First-principles data

Co3Ni2 (R-3m), (0001) surface, slab: large
functional: RPBE
DFT-RPBE adsorption energy E_ads of N: 0.36 eV